We ran HISS on F occupying the oxygen site in underdense a-InGaZnO₄ (ρ = 4.75 g cm⁻³) (mean over sites, Fermi level at the conduction band minimum, against ½F2 and ½O2) (remark: a learned potential made the glass; not checked against measurements; some of its traps are shallow in r2SCAN, and may ionise in a larger cell) and found that its formation energy (charge -1) is -0.10 eV. When the gas-phase reaction LaCp2(NEt2) → LaCp2 + NEt2 is calculated with PBE0-D3(BJ), the La-N distance to the leaving ligand in the reactant is 2.292 Å, the total Wiberg-Mayer bond order to the leaving ligand is 0.90, the relaxed force constant of the bond that breaks is 170 N/m, the Bader charge on the leaving ligand in the reactant is -0.66 e and the electronic dissociation energy to unrelaxed fragments is 344 kJ/mol. When an isolated neutral Pt–Pt atom pair (lowest electronic state found, spin-unrestricted) is calculated with scalar-relativistic r2SCAN (remark: spin-contaminated, so the true ground state's may differ), the net number of unpaired spins (0.6 Å apart) is 0.00 and the net number of unpaired spins (0.7 Å apart) is 0.00. We ran LDA on PBEsol geometries on O atoms randomly occupying interstitial sites in tetragonal WSi₂ [I4/mmm, no. 139] (5.8 per 100 lattice sites) and found that its density of states at the Fermi level is 0.12 states/(eV atom). When an isolated pair of neutral Si and Cd atoms (lowest electronic state found, relative to the separate atoms) is calculated with scalar-relativistic MP2 (remark: not checked against measurements), the interaction energy (0.5 Å apart) is 1253.1 eV, the interaction energy (0.6 Å apart) is 722.8 eV, the interaction energy (0.7 Å apart) is 446.0 eV, the interaction energy (0.8 Å apart) is 281.2 eV, the interaction energy (0.9 Å apart) is 172.5 eV and the interaction energy (1 Å apart) is 107.0 eV. When the reaction CH2CH* + O* → C2H2* + OH* on Pt(111) is calculated with rev-vdW-DF2 (remark: not checked against measurements), the reaction energy (each species adsorbed separately) is 0.00 eV. When the reaction O2* → 2 O* on Ru(0001) precovered with 2.0 tmm per nm² (1.02 nm² cell, tmm: trimethylenemethane) is calculated with r2SCAN+rVV10//rev-vdW-DF2 (remark: the same calculation in rev-vdW-DF2 missed its lab check on clean surfaces' barriers; an adsorbed state may be short-lived; it may split as it lands; no saddle, as the path falls straight to the products; the top lies below the separated reactants or products), the energy of the proposed path's top above the adsorbed reactant is -0.08 eV. We ran HSE06-D3(BJ)//r2SCAN+rVV10 on the etch step HF(g) → F (on 1 Zr) + H (on 1 O) (HF splitting its H-F bond, starting over Zr and O) on fluorinated monoclinic ZrO2(-111), with 18.0 F per nm² (1.33 nm² cell) (remark: the surface is metastable, as it has a lower form) and found that its computed gap of the thin slab with its surface states (before the step) is 5.85 eV, its highest occupied level of the slab (before the step, relative to vacuum) is -10.5 eV, its lowest unoccupied level of the slab (before the step, relative to vacuum) is -4.65 eV and its computed gap of the thin slab with its surface states (at the transition state) is 5.78 eV. When a struck Al lattice atom in Al₂O₃ (corundum structure, bonded to 6 O, 190-atom cell at 0 K, kicked about 3° off the line of one of its bonds, away from that neighbour, 14° from pointing at a bonded neighbour, 61° from the c axis, on a line that passes 0.5 Å from the O atom 1.9 Å ahead, one trajectory after a recoil of 29.7 eV) is calculated with r2SCAN molecular dynamics, the number of vacant Al sites left is 0.00, the number of vacant O sites left is 1, the number of atoms left out of place (interstitial, shifted or on another element's site) is 2, the number of atoms that took a like atom's site is 1 and the final distance of the struck atom from its site is 0.0 Å. When a nitrogen–silicon divacancy in beta-Si₃N₄ [P6₃/m, no. 176] (on the N site with 3 Si neighbours at a mean 1.74 Å, net spin 1 μB at charge 0 and 0 μB at charge -1, in a metastable form at charge 0) is calculated with HISS (remark: such values missed their lab check), the emission width at 0 K (electron capture at charge 0) is 0.71 eV. When an O atom (bonded to 3 In and 1 Ga; 2.95 Å from the defect) at interstitial H (charge -1; as H on metal; nearest metals In at 1.8 Å, In at 2.2 Å, Ga at 2.6 Å, In at 2.8 Å and In at 3.4 Å) in a-InGaZnO (In:Ga:Zn = 3:1:1) is calculated with LAK on r2SCAN geometries (remark: such values missed their lab check; a learned potential made the glass; usually not the lowest form at this charge; includes a lasting rearrangement of the glass), the quadrupole coupling C_Q of ¹⁷O is 3.07 MHz. We ran PBEsol (partly with r2SCAN force constants) + T-matrix and Boltzmann transport on Li in an interstitial position in bromellite (BeO) (charge +1, no free-carrier scattering, 1e20 defects/cm³) (remark: the same calculation in r2SCAN missed its lab check on dopants that give free carriers; the defect's scattering is probably a little low) and found that its mean phonon-defect scattering rate (3 THz) is 0.13 ns⁻¹, its mean phonon-defect scattering rate (4 THz) is 0.44 ns⁻¹, its mean phonon-defect scattering rate (6 THz) is 2.4 ns⁻¹, its mean phonon-defect scattering rate (8 THz) is 8.4 ns⁻¹, its mean phonon-defect scattering rate (12 THz) is 69 ns⁻¹ and its mean phonon-defect scattering rate (16 THz) is 96 ns⁻¹. When wurtzite Al₀.₇₅Sc₀.₂₅N with 16.7% Y on the cation sublattice ((0001) film at 0% biaxial strain, one quasi-random Al28Sc12Y8N48 cell, uniform polarization reversal through the layered hexagonal structure) is calculated with r2SCAN+rVV10, the volume per cation site (at the transition state) is 22.66 Å³, the c/a ratio (at the transition state) is 1.390 and the computed band gap (at the transition state) is 1.68 eV. When the gas-phase reaction Zr(MeCp)2Me(OMe) + H2O → Zr(MeCp)2(OH)(OMe) + CH4 is calculated with transition-state theory on ωB97M(2)//PBE0-D3(BJ) (remark: not checked against measurements; the barrier from the reactants' complex may be much higher), the log10 of the rate per molecule in s⁻¹ under 100 Pa of the co-reactant (200 °C) is -3.7, the log10 of the rate per molecule in s⁻¹ under 100 Pa of the co-reactant (300 °C) is -2.7 and the log10 of the rate per molecule in s⁻¹ under 100 Pa of the co-reactant (400 °C) is -2.0. We ran HSE06 ΔSCF on r2SCAN+rVV10 geometries on an N atom (in C6H17HfN2Se; bonded to 2 C and Hf; one of 2 alike) of the adsorbed product of the step O-Hf(NEtMe)3* + H2Se → O-Hf(NEtMe)2(SeH)* + HNEtMe (earlier: Hf(NEtMe)4 binds at O-H and loses NEtMe as HNEtMe) on α-cristobalite SiO₂(101) slab with single (Q3) silanols at a coverage of 4.9 nm⁻² (coverage 0.61 per nm²) (remark: not checked against measurements; the product may have lower forms) and found that its core-level N 1s binding-energy shift (relative to N bonded to 2 C and Hf in gaseous Hf(NEtMe)4) is -0.03 eV. When gaseous Nb2I10 in the saturated vapor over solid Nb2I10 (molecular crystal, space group P-1, 1 formula unit per primitive cell) is calculated with r2SCAN+rVV10//rev-vdW-DF2 (remark: the same calculation in rev-vdW-DF2 missed its lab check on differences between like compounds; melting and decomposition are ignored; the crystal's vibrations may need more k-points), the mole fraction (at the temperature where the vapor pressure is 1 Torr) is 9.7e-07.